r2SCAN gives VPdPt2 [I4/mmm] a principal EFG component V_zz at the V site of -0.52 ×10²¹ V/m², a V-site field-gradient asymmetry parameter of 0.72, an abs(C_Q) for V of 0.648 MHz and a V NQR frequency ν_NQR (highest line) of 0.131 MHz.
r2SCAN+rVV10 gives Pb2HgO2Br2 [C2/m] a principal EFG component V_zz at the Hg site of -56.6 ×10²¹ V/m², a Hg-site field-gradient asymmetry parameter of 0.19, an abs(C_Q) for Hg of 530 MHz and a Hg NQR frequency ν_NQR (highest line) of 266 MHz.
r2SCAN gives OsTe2 [Pnnm] a principal EFG component V_zz at the Os site of -10.7 ×10²¹ V/m², an Os-site field-gradient asymmetry parameter of 0.65, an abs(C_Q) for Os of 222 MHz and an Os NQR frequency ν_NQR (highest line) of 119 MHz.
r2SCAN+rVV10 gives CsHg2InCl8 [P-1] a principal EFG component V_zz at the Hg site of -45.2 ×10²¹ V/m² and a Hg-site field-gradient asymmetry parameter of 0.28.
r2SCAN predicts that IrPt3Sn4 [P2/m] has a principal EFG component V_zz at the Ir site of -20.2 ×10²¹ V/m², an Ir-site field-gradient asymmetry parameter of 0.21, an abs(C_Q) for Ir of 399 MHz and an Ir NQR frequency ν_NQR (highest line) of 201 MHz.
r2SCAN gives Ca5Pt2Au2 [Cmce] a principal EFG component V_zz at the Pt site of -17.2 ×10²¹ V/m², a Pt-site field-gradient asymmetry parameter of 0.12, a principal EFG component V_zz at the Au site of 1.29 ×10²¹ V/m², an Au-site field-gradient asymmetry parameter of 0.32, an abs(C_Q) for Au of 17.1 MHz and an Au NQR frequency ν_NQR (highest line) of 8.69 MHz.
r2SCAN predicts that SrMgAu2Zn [I-4m2] has a principal EFG component V_zz at the Au site of -16.5 ×10²¹ V/m², an Au-site field-gradient asymmetry parameter of 0.63, an abs(C_Q) for Au of 218 MHz and an Au NQR frequency ν_NQR (highest line) of 116 MHz.
r2SCAN predicts that Ca8Ir2Cu [Cm] has a principal EFG component V_zz at the Ir site of -10.2 ×10²¹ V/m², an Ir-site field-gradient asymmetry parameter of 0.13, an abs(C_Q) for Ir of 201 MHz and an Ir NQR frequency ν_NQR (highest line) of 101 MHz.
r2SCAN predicts that CaAgAu [Imm2] has a principal EFG component V_zz at the Au site of 15.7 ×10²¹ V/m², an Au-site field-gradient asymmetry parameter of 0.25, an abs(C_Q) for Au of 207 MHz and an Au NQR frequency ν_NQR (highest line) of 105 MHz.
r2SCAN gives Ag3AuIn3O8 [P-1] a principal EFG component V_zz at the Au site of 5.99 ×10²¹ V/m², an Au-site field-gradient asymmetry parameter of 0.58, an abs(C_Q) for Au of 79.2 MHz and an Au NQR frequency ν_NQR (highest line) of 41.8 MHz.
r2SCAN+rVV10 predicts that Y6IrCl10 [P-1] has a principal EFG component V_zz at the Ir site of 48.8 ×10²¹ V/m², an Ir-site field-gradient asymmetry parameter of 0.14, an abs(C_Q) for Ir of 963 MHz and an Ir NQR frequency ν_NQR (highest line) of 483 MHz.
r2SCAN+U+rVV10 predicts that HgMnF2 [R-3m] has a principal EFG component V_zz at the Hg site of 16.2 ×10²¹ V/m², a Hg-site field-gradient asymmetry parameter of 0.00, an abs(C_Q) for Hg of 152 MHz and a Hg NQR frequency ν_NQR (highest line) of 75.9 MHz.
r2SCAN gives Pd2PtAu2 [C2/m] a principal EFG component V_zz at the Pt site of 5.51 ×10²¹ V/m² and a Pt-site field-gradient asymmetry parameter of 0.99.
r2SCAN gives AgIrF5 [C2/c] a principal EFG component V_zz at the Ir site of -16.0 ×10²¹ V/m², an Ir-site field-gradient asymmetry parameter of 0.45, an abs(C_Q) for Ir of 315 MHz and an Ir NQR frequency ν_NQR (highest line) of 163 MHz.
r2SCAN predicts that Ca3Pd2Au2 [C2/m] has a principal EFG component V_zz at the Au site of 24.0 ×10²¹ V/m² and an Au-site field-gradient asymmetry parameter of 0.06.
r2SCAN predicts that La5Ni2Sb [I4/mcm] has a principal EFG component V_zz at the Ni site of -2.13 ×10²¹ V/m², a Ni-site field-gradient asymmetry parameter of 0.36, an abs(C_Q) for Ni of 8.34 MHz, a Ni NQR frequency ν_NQR (highest line) of 4.26 MHz, a principal EFG component V_zz at the Sb site of -2.11 ×10²¹ V/m² and a Sb-site field-gradient asymmetry parameter of 0.00.
r2SCAN predicts that LaNiPtSb2 [P4/nmm] has a principal EFG component V_zz at the Pt site of -7.27 ×10²¹ V/m² and a Pt-site field-gradient asymmetry parameter of 0.00.
r2SCAN gives Hf2FePt [P4/mmm] a principal EFG component V_zz at the Hf site of 3.22 ×10²¹ V/m², an abs(C_Q) for Hf of 263 MHz and a Hf NQR frequency ν_NQR (highest line) of 56.3 MHz.
r2SCAN gives Ni2PtCu3 [R-3m] a principal EFG component V_zz at the Pt site of 1.52 ×10²¹ V/m² and a Pt-site field-gradient asymmetry parameter of 0.00.
r2SCAN predicts that Sr6Pd3Au [P21/m] has a principal EFG component V_zz at the Au site of -14.8 ×10²¹ V/m², an Au-site field-gradient asymmetry parameter of 0.01, an abs(C_Q) for Au of 196 MHz and an Au NQR frequency ν_NQR (highest line) of 97.9 MHz.
r2SCAN predicts that Hf3Ni2PtZn3 [P-62m] has a principal EFG component V_zz at the Pt site of 13.0 ×10²¹ V/m² and a Pt-site field-gradient asymmetry parameter of 0.00.
r2SCAN predicts that Ba4AuIn3 [P4/mmm] has a principal EFG component V_zz at the Au site of -8.35 ×10²¹ V/m², an Au-site field-gradient asymmetry parameter of 0.00, an abs(C_Q) for Au of 110 MHz and an Au NQR frequency ν_NQR (highest line) of 55.2 MHz.
r2SCAN gives Y3PtAu2In3 [P-62m] a principal EFG component V_zz at the Pt site of 14.8 ×10²¹ V/m², a Pt-site field-gradient asymmetry parameter of 0.00, a principal EFG component V_zz at the Au site of 26.2 ×10²¹ V/m² and an Au-site field-gradient asymmetry parameter of 0.00.
r2SCAN predicts that Mg6Rh2Au [P-3m1] has a principal EFG component V_zz at the Au site of 2.18 ×10²¹ V/m², an Au-site field-gradient asymmetry parameter of 0.00, an abs(C_Q) for Au of 28.8 MHz and an Au NQR frequency ν_NQR (highest line) of 14.4 MHz.